DFT results

- Ga$_2$TeSe (P6$_3$mc): PET-MAD-S 1.6+D3(BJ) (machine-learned potential) bulk modulus 29 GPa
- CsAuO (I4/mmm): r²SCAN bulk modulus 27 GPa